DFT results

Crystal, Symmetry, Case, Functional, Remark, Result
In2Sc3Te6, No. 12, "(010)-oriented surface, 12.3 Å film", PBEsol, -, work function φ 4.91 eV
In4AlN2As3, R3m, "(11-20) surface, 5.9 Å film", HSE12, -, calculated bandgap energy 1.27 eV
GaNiRuMn, No. 216, -, r2SCAN, -, electronic density of states near the Fermi level (within about 0.4 eV) 0.476 states/eV per atom; spin polarization P close to the Fermi level 69.61 %; maximum atom-resolved spin moment 3.528 μB
Ir2O2F3, No. 15, "(001)-oriented surface, 8.1 Å film", PBEsol, -, work function φ 6.20 eV
RuTi2Sr3O9, No. 164, "Rb_Sr center (site 2 of 2), 1 in 6", PBEsol, -, substitution energy 3.70 eV
MgIn12Sn3, P4/mmm, -, r2SCAN, -, electronic density of states near the Fermi level (within about 0.4 eV) 0.422 states/eV per atom
Mg6ZnGa, Amm2, "In substituting for Ga, 1 in 8", HSE06, -, electronic density of states near the Fermi level (within about 0.4 eV) 0.339 states/eV per atom
Y4N2STe2, No. 12, -, PBEsol, -, effective mass of electrons 0.55 m_0
AuNaS2O8, No. 14, "neutral V_Na center, 48-atom cell, from the pure elements", PBEsol, -, ΔE_f 5.59 eV
Co2Ni8Zn, C2/m, "(100) surface, 6.1 Å film", PBEsol, -, average nearest-neighbor distance ⟨d_NN⟩ 2.351 angstrom; distance between the top and bottom atomic planes of the slab 5.160 angstrom; closest atom–atom distance 2.315 angstrom
Zn3Cu2Ni, No. 123, "(110)-oriented surface, 7.5 Å film", r2SCAN, -, work function φ 4.46 eV
InSc2Cu3O6, No. 12, -, optPBE-vdW, doubtful, harmonic average of the effective mass of holes over crystal directions 2.939 m_0
Hg3STe2, No. 44, "(100)-oriented surface, 11.2 Å film", Stillinger-Weber (force field), -, E_surf 0.47 J/m^2
ScNiSn, -, "(100) film, about 10 Å thick, with Si for the outermost Sn", PBEsol, -, work function φ 4.37 eV
CoCuCl3I, No. 1, -, PBEsol, -, longitudinal wave velocity of the polycrystalline aggregate 1.969 km s⁻¹; aggregate shear-wave velocity V_S 1.206 km s⁻¹; Debye temperature derived from elastic moduli 132.0 K
Rh2In2Sn, -, "(10-10) film, about 8 Å thick (on the ordered crystal's own axes), with Pb for the outermost In", r2SCAN, -, work function φ 4.19 eV
InAgPt6, No. 123, "neutral V_In center, 32-atom cell, from the pure elements", LDA, doubtful: it includes the strain energy of another functional's geometry, ΔE_f 3.39 eV
Al5Ru6Mo, No. 71, -, vdW-DF3-opt2, -, electronic density of states near the Fermi level (within about 0.4 eV) 0.541 states/eV per atom
CsGeBiBr6, P312, "(11-20) surface, 10.9 Å film", HSE12s, -, VBM depth below vacuum 6.91 eV
Ta2V3Mo, R-3m, "Nb substituting for V, 1 in 12", HSE06, -, substitution energy 0.61 eV
Al2Pd2La, No. 129, -, r2SCAN, -, electronic density of states near the Fermi level (within about 0.4 eV) 0.664 states/eV per atom
ordered Ta0.875Nb0.125C, No. 10, "Si_C center (site 4 of 4), 1 in 16", HSE12s, -, electronic density of states near the Fermi level (within about 0.4 eV) 0.263 states/eV per atom
FeNi2S4, I41/amd, "neutral S vacancy, 28-atom cell, from the pure elements", PBEsol, -, ΔE_f 2.66 eV
BaGe3Se4, Pm, "As substituting for Se (site 4 of 4), 1 in 16", LDA, "doubtful: the cells may differ in a second way, such as a distortion that only some of them made, so their differences needn't come from the stated change", calculated widest DOS gap near the Fermi level E_F 0.410 eV; calculated E_LUMO − E_HOMO 0.000 eV